DFT results

| compound | space group | theory | result |
|---|---|---|---|
| InCuXeBr4 | P3 | r²SCAN+rVV10 | density ρ 4.58 g/cm^3; signed distance to the hull of all other phases (positive above) 21 meV/atom; E_coh per atom 2.50 eV/atom |
| Zn2IrSb | Pnma | r²SCAN+rVV10 | density ρ 10.65 g/cm^3; signed distance to the hull of all other phases (positive above) 134 meV/atom; E_coh per atom 3.62 eV/atom; Fermi-level density of states 0.33 per eV per atom |
| ZrPbS3 | Pnma | r2SCAN | density ρ 5.32 g/cm^3; signed distance to the hull of all other phases (positive above) -17 meV/atom; E_coh per atom 4.83 eV/atom |
| WNbSrTe5 | P-1 | r2SCAN | density ρ 6.91 g/cm^3; signed distance to the hull of all other phases (positive above) 43 meV/atom; E_coh per atom 4.16 eV/atom; Fermi-level density of states 0.38 per eV per atom |
| CdCu2O2 | P-4c2 | r²SCAN+rVV10 | density ρ 6.45 g/cm^3; signed distance to the hull of all other phases (positive above) 161 meV/atom; E_coh per atom 3.74 eV/atom |
| GaBi3Se6 | P3m1 | r²SCAN+rVV10 | density ρ 6.89 g/cm^3; signed distance to the hull of all other phases (positive above) 42 meV/atom; E_coh per atom 3.15 eV/atom |
| Ga2InGe3 | Cm | r2SCAN | density ρ 5.72 g/cm^3; signed distance to the hull of all other phases (positive above) 44 meV/atom; E_coh per atom 3.24 eV/atom; Fermi-level density of states 0.20 per eV per atom |
| Ag12Au4Te7Se | P1 | r2SCAN | density ρ 9.00 g/cm^3; signed distance to the hull of all other phases (positive above) 22 meV/atom; E_coh per atom 2.85 eV/atom |
| Cr2GeO5 | P2_1/c | r²SCAN+U | density ρ 5.05 g/cm^3; signed distance to the hull of all other phases (positive above) 2 meV/atom |
| NbY2S5 | R-3m | r²SCAN+rVV10 | density ρ 3.58 g/cm^3; signed distance to the hull of all other phases (positive above) 233 meV/atom; E_coh per atom 5.60 eV/atom; Fermi-level density of states 0.15 per eV per atom |
| CoBiYS5 | Pmn2_1 | r²SCAN+rVV10 | density ρ 5.52 g/cm^3; signed distance to the hull of all other phases (positive above) 149 meV/atom; E_coh per atom 4.35 eV/atom |
| RuY2O6 | P2_12_12_1 | r2SCAN | density ρ 5.40 g/cm^3; signed distance to the hull of all other phases (positive above) 39 meV/atom; E_coh per atom 6.10 eV/atom |